Q: What does PBEsol give for tetragonal SrMn<sub>2</sub>C<sub>2</sub> (space group #139) (remark: doubtful: it relaxed to a cell whose proportions differ from the given one's by over 8%)?
A: The magnetic moment is 0.34 μ_B/atom.

Task: estimate the HSE06 result for a (001)-oriented film of zirconium disulfide (ZrS<sub>2</sub>) (about 13 Å thick).
Answer: IP 6.41 eV

Q: What does LDA give for a neutral aluminum-on-gallium antisite defect in cubic CuGa<sub>4</sub>AlO<sub>8</sub> (space group #216) (28-atom cell)?
A: The electronic density of states near the Fermi level (within about 0.4 eV) is 0.474 states/eV per atom.

Task: estimate the PBEsol result for hexagonal ZrRh<sub>3</sub>Ge<sub>2</sub> (space group #194).
Answer: softest optical mode frequency at q = 0 (negative if unstable) 65.18 cm-1

Task: estimate the r2SCAN+rVV10 result for gallium substituting for platinum in tetragonal Pt<sub>2</sub>Ni<sub>3</sub> (space group #139) (1 in 10).
Answer: substitutional energy -1.12 eV

Task: estimate the r2SCAN+SOC result for a neutral palladium vacancy defect in trigonal Rh<sub>2</sub>Pd (space group #164) (27-atom cell).
Answer: electronic density of states near the Fermi level (within about 0.4 eV) 1.500 states/eV per atom

Task: estimate the r2SCAN+D3(BJ)-ATM result for an orthorhombic TaNbWSi<sub>6</sub>(100) slab (space group #42) (9.2 Å film).
Answer: electronic density of states near the Fermi level (within about 0.2 eV) 0.339 states/eV per atom

Task: estimate the BEEF-vdW result for scandium substituting for molybdenum in β-molybdenum diboride (1 in 8).
Answer: substitutional energy -0.56 eV

Q: What does HISS give for a sheet of Sn2GeS2Se4 (space group C2/m) (1 layer)?
A: The computed direct band gap is 1.415 eV.

Task: estimate the PBEsol result for Cd substituting for In (site 2 of 2) in In2GaP3 (space group P21) (1 in 8).
Answer: computed largest gap near E<sub>F</sub> 0.687 eV and computed occupied-unoccupied gap 0.000 eV

Task: estimate the BEEF-vdW result for the (010) surface of Ta5W (space group Cmmm) (13.9 Å film) (remark: doubtful: it includes the strain energy of another functional's geometry).
Answer: surface formation energy 2.61 J/m^2

Task: estimate the r²SCAN result for a neutral strontium-on-calcium antisite defect (next to 4 Au, 8 Ca and 1 Sr) in tetragonal SrCa<sub>2</sub>Au (space group #99) (32-atom cell, from the pure elements) (remark: doubtful: it includes the strain energy of another functional's geometry).
Answer: energy of formation 0.20 eV

Task: estimate the HSE06 result for a trigonal InAl<sub>3</sub>N<sub>2</sub>As<sub>2</sub>(11-20) slab (space group #156) (3.6 Å film).
Answer: computed E<sub>gap</sub> 2.82 eV

Q: What does r²SCAN give for lead substituting for copper in orthorhombic cuprous chromite (CuCrO<sub>2</sub>) (space group #63) (1 in 8) (remark: doubtful: it includes the strain energy of another functional's geometry)?
A: The substitutional energy is 1.48 eV.

Q: What does HSE06 give for mercury substituting for aluminum in cubic manganese aluminum (MnAl) (space group #221) (1 in 16)?
A: The electronic density of states near the Fermi level (within about 0.4 eV) is 0.303 states/eV per atom, the spin polarisation in the vicinity of the Fermi level is -33.65 %, the net spin magnetic moment per cell is 53.95 μ_B and the maximum local spin moment is 3.559 μ_B.

Task: estimate the AK13 result for triclinic Mg<sub>4</sub>ZnSSe<sub>4</sub> (space group #1).
Answer: harmonic mean of the directional hole effective masses 0.833 m_0

Task: estimate the HSE06 result for orthorhombic Ba<sub>2</sub>Y<sub>2</sub>Te<sub>3</sub>SeH<sub>2</sub> (space group #69).
Answer: average bond length from Te to its 2 closest atoms 2.989 Å

Q: What does r²SCAN give for a rhombohedral Ca<sub>2</sub>BiS(11-20) slab (space group #166) (4.0 Å film)?
A: The surface formation energy is 0.64 J/m^2.

Q: What does PBEsol give for tetragonal Cd<sub>2</sub>Hg<sub>2</sub>ZnSe<sub>5</sub> (space group #119)?
A: The bulk modulus is 54 GPa.

Task: estimate the r²SCAN result for a tetragonal ZrRh<sub>5</sub>Al<sub>4</sub>(110) slab (space group #123) (8.4 Å film).
Answer: electron work function 4.49 eV

Q: What does PBEsol give for sulfur substituting for selenium (3-fold site) in rhombohedral Pt<sub>4</sub>CuSe<sub>8</sub> (space group #166) (1 in 16)?
A: The electronic density of states near the Fermi level (within about 0.4 eV) is 0.260 states/eV per atom.

Q: What does PBEsol give for Mg8NiPd5Cu2 (space group P2/m)?
A: The cell volume per atom is 15.2 Å3/atom.

Task: estimate the PBEsol result for rhombohedral V<sub>2</sub>Mo<sub>2</sub>Al<sub>3</sub> (space group #166).
Answer: enthalpy of formation -0.19 eV per atom

Task: estimate the PBEsol result for orthorhombic GeSiCSn (space group #25).
Answer: cell volume per atom 18.2 Å3/atom

Task: estimate the LDA result for a hexagonal ZrNiSi(11-20) slab (space group #186) (8.0 Å film).
Answer: electronic density of states near the Fermi level (within about 0.2 eV) 0.604 states/eV per atom

Q: What does r²SCAN give for orthorhombic ZrCuGe (space group #62)?
A: The cell volume per atom is 16.1 Å3/atom.

Q: What does PBEsol give for a (10-11)-oriented film of Cr<sub>8</sub>Ru<sub>5</sub> (about 8 Å thick, with Fe for the outermost Cr)?
A: The electronic density of states near the Fermi level (within about 0.2 eV) is 1.313 states/eV per atom, the spin polarisation in the vicinity of the Fermi level is -2.09 % and the maximum local spin moment is 2.485 μ_B.

Q: What does LDA give for yttrium substituting for indium in monoclinic indium tantalate (1 in 4) (remark: doubtful: it includes the strain energy of another functional's geometry)?
A: The substitutional energy is -5.36 eV.

Task: estimate the rev-vdW-DF2 result for a tetragonal CaRuRhC<sub>2</sub>(100) slab (space group #119) (3.7 Å film) (remark: doubtful).
Answer: electron work function 5.01 eV

Task: estimate the LAK result for Nb substituting for Ta in AlB2-type TaB2 (space group P6/mmm) (1 in 8).
Answer: electronic density of states near the Fermi level (within about 0.4 eV) 0.308 states/eV per atom

Q: What does r²SCAN give for the (100) surface of LaCoBN (space group P4/nmm) (9.2 Å film)?
A: The nearest-neighbor distance averaged over all atoms is 1.868 Å, the extent of the slab's atomic coordinates along the surface normal is 7.401 Å and the minimum interatomic distance is 1.396 Å.

Q: What does rMS-RPBEl give for a monoclinic YAu<sub>4</sub>(110) slab (space group #12) (10.6 Å film) (remark: doubtful: it includes the strain energy of another functional's geometry)?
A: The surface formation energy is 1.15 J/m^2.